PET-OMat-S (machine-learned potential) predicts that AlGa2NAs2 (space group Imm2) has a frequency of the lowest Γ-point optical mode (negative values denote imaginary frequencies) of 70.77 cm⁻¹. rigid-ion Morse (force field) gives SiO2 (space group P6422) ((0001)-plane biaxial strain: +4.5%, cell clamped out of plane) a frequency of the lowest Γ-point optical mode (negative values denote imaginary frequencies) of 128.3 cm⁻¹. r²SCAN gives YScIn2N4 (space group R-3m) a frequency of the lowest Γ-point optical mode (negative values denote imaginary frequencies) of 86.99 cm⁻¹, a one-third of the trace of the high-frequency dielectric tensor of 8.044, an isotropically averaged refractive index n(λ → ∞) of 2.836 and a birefringence n∥ − n⊥ relative to the optic axis of -0.089. CHGNet 0.3.0 (machine-learned potential) gives Nb3MoO6 (space group R3) a frequency of the lowest Γ-point optical mode (negative values denote imaginary frequencies) of -75.33 cm⁻¹. PBEsol+D3(BJ) gives ordered CdS0.5Se0.5 (space group P-6m2) (-1.2% (0001) biaxial strain) a frequency of the lowest Γ-point optical mode (negative values denote imaginary frequencies) of 75.04 cm⁻¹. PET-MAD-S 1.6 (machine-learned potential) gives a 2D sheet of SbI3 a frequency of the lowest Γ-point optical mode (negative values denote imaginary frequencies) of 33.38 cm⁻¹. r²SCAN gives ordered Sc0.8Ga0.2N (space group I4/mmm) a frequency of the lowest Γ-point optical mode (negative values denote imaginary frequencies) of -85.16 cm⁻¹. PET-MAD-S 1.6 (machine-learned potential) gives ordered Sc0.25Al0.75N (space group Pm-3m) a frequency of the lowest Γ-point optical mode (negative values denote imaginary frequencies) of 275.5 cm⁻¹. r²SCAN gives SnHfSr2O6 (space group Fm-3m) a frequency of the lowest Γ-point optical mode (negative values denote imaginary frequencies) of -159.3 cm⁻¹, a one-third of the trace of the high-frequency dielectric tensor of 3.890, an isotropically averaged refractive index n(λ → ∞) of 1.972 and a birefringence n∥ − n⊥ relative to the optic axis of 0.000. r²SCAN predicts that vacancy-ordered double perovskite HfCs2I6 has a frequency of the lowest Γ-point optical mode (negative values denote imaginary frequencies) of 15.50 cm⁻¹, a one-third of the trace of the high-frequency dielectric tensor of 3.780, an isotropically averaged refractive index n(λ → ∞) of 1.944 and a birefringence n∥ − n⊥ relative to the optic axis of 0.000. MACE-MPA-0 (machine-learned potential) gives GeSc2Te4 (space group I-4m2) a frequency of the lowest Γ-point optical mode (negative values denote imaginary frequencies) of -43.00 cm⁻¹. PBEsol gives rutile HfO2 (+1.2% uniaxial strain parallel to [100]) a frequency of the lowest Γ-point optical mode (negative values denote imaginary frequencies) of 96.45 cm⁻¹ and a one-third of the trace of the high-frequency dielectric tensor of 4.722. Experimentally, unstrained HfO2 (phase not stated) has an electronic permittivity of 4 (from refractive index squared). PET-OMAD-S (machine-learned potential) predicts that NaC8 (space group Fddd) has a frequency of the lowest Γ-point optical mode (negative values denote imaginary frequencies) of 58.63 cm⁻¹. PET-OMAD-S+D3(BJ) (machine-learned potential) predicts that ScSbSeTe2 (space group P21/m) has a frequency of the lowest Γ-point optical mode (negative values denote imaginary frequencies) of 45.64 cm⁻¹. PBE predicts that ReO3-type WO3 (-1% uniaxial strain parallel to [110]) has a frequency of the lowest Γ-point optical mode (negative values denote imaginary frequencies) of -283.8 cm⁻¹. GFN1-xTB (tight binding) predicts that wurtzite InN (+3% (0001) biaxial strain) has a frequency of the lowest Γ-point optical mode (negative values denote imaginary frequencies) of 67.12 cm⁻¹. MACE-MPA-0 (machine-learned potential) predicts that HfGeO4 (space group I41md) (with the lattice vectors of HfSnO4) has a frequency of the lowest Γ-point optical mode (negative values denote imaginary frequencies) of -158.2 cm⁻¹. PET-OMat-S (machine-learned potential) gives Cs4HfSnCl12 (space group R-3m) a frequency of the lowest Γ-point optical mode (negative values denote imaginary frequencies) of 20.13 cm⁻¹. PET-MAD-S 1.6 (machine-learned potential) predicts that InCsCl2 (space group Cmcm) has a frequency of the lowest Γ-point optical mode (negative values denote imaginary frequencies) of -82.86 cm⁻¹. PBEsol predicts that Al2InScO6 (space group P-3m1) (at a pressure of 6 GPa) has a frequency of the lowest Γ-point optical mode (negative values denote imaginary frequencies) of 112.7 cm⁻¹ and a one-third of the trace of the high-frequency dielectric tensor of 3.987. PBE gives Al2GaInN4 (space group P3m1) (+1% uniaxial strain parallel to [0001]) a frequency of the lowest Γ-point optical mode (negative values denote imaginary frequencies) of 82.96 cm⁻¹. PBEsol gives ordered Sc0.5Al0.5N (space group P3m1) (at a pressure of 15 GPa) a frequency of the lowest Γ-point optical mode (negative values denote imaginary frequencies) of 166.0 cm⁻¹, a one-third of the trace of the high-frequency dielectric tensor of 6.197 and an isotropically averaged refractive index n(λ → ∞) of 2.489. MACE-MPA-0 (machine-learned potential) gives Ir4CoCu4Al7 (space group Cmm2) a frequency of the lowest Γ-point optical mode (negative values denote imaginary frequencies) of 46.45 cm⁻¹. PBEsol predicts that SrPbTi2O6 (space group Pmm2) (+4.5% shear strain between [001] and [100]) has a frequency of the lowest Γ-point optical mode (negative values denote imaginary frequencies) of 64.25 cm⁻¹, a one-third of the trace of the high-frequency dielectric tensor of 6.537 and an isotropically averaged refractive index n(λ → ∞) of 2.557. Measurements on Pb0.5Sr0.5TiO3 (alloy) find a refractive index of 2.27 (film, at 532 nm).